DFT results

crystal & system & method & remark & result \\
\hline
non-crystalline In–Ga–Zn oxide with [In]:[Ga]:[Zn] = 3:1:1 & O atom (bonded to 3 In and 1 Zn; 2.95 Å from the defect) at an O vacancy holding one H (charge -1; as H on metal; the missing O was bonded to 2 In, 1 Ga and 1 Zn; nearest metals Zn at 2.0 Å, Ga at 2.1 Å, In at 2.3 Å, In at 2.5 Å and In at 3.2 Å) & DFT (r2SCAN) & such values missed their lab check; a learned potential made the glass; it may ionize in a larger cell; metals trap two of the electrons, and in HSE06 such forms are almost never as stable as charge +1; the sign means little, as η is near 1 & oxygen-17 quadrupolar coupling C_Q -2.03 MHz; asymmetry parameter η of the electric field gradient tensor 0.97 \\
Nb_6 supported on hydroxylated α-Al$_2$O$_3$ (0001) with 15.3 bridging OH/nm² & lowest-energy structure found, unreacted with the surface & rev-vdW-DF2 & the same calculation in r2SCAN+rVV10 missed its lab check; may include a change of the surface itself; rests on an intact structure that is metastable against reacting with the surface; the program warned about an electronic state & mean adsorption energy per atom relative to free atoms (positive = exothermic) 4.88 eV \\
non-crystalline In–Ga–Zn oxide with [In]:[Ga]:[Zn] = 1:2:1 & Ga atom (bonded to 4 O; 3.45 Å from the defect) at an O vacancy (charge 0; the missing O was bonded to 1 In and 2 Zn; nearest metals Zn at 1.6 Å, In at 1.6 Å, Zn at 1.9 Å, Ga at 3.4 Å and Ga at 3.6 Å) & HSE06 on r²SCAN geometries & such values missed their lab check; a learned potential made the glass & ⁷¹Ga quadrupole coupling C_Q (eQV_zz/h) 23.0 MHz \\
non-crystalline In–Ga–Zn oxide with [In]:[Ga]:[Zn] = 2:1:2 & metal with a share of the trapped electrons at interstitial H (charge -1; with two electrons trapped on metals) & r²SCAN ΔSCF & not checked against measurements; a learned potential made the glass; without the cell's charged background, about 0.2 eV higher per unit of positive charge; most sites may ionize in a larger cell; most sites include a lasting rearrangement of the glass; most sites are probably less stable than at charge +1 & average Zn 2p binding energy shift for 13 sites occupied by Zn, with respect to the Zn average in the defect-free film -0.14 eV; lowest shift in Zn 2p core-electron binding energy (ΔCEBE) among 13 zinc sites, measured from the zinc mean in the defect-free film -0.74 eV; highest zinc 2p binding-energy shift among the 13 sites occupied by zinc, with that element's mean in the defect-free film taken as zero 0.27 eV \\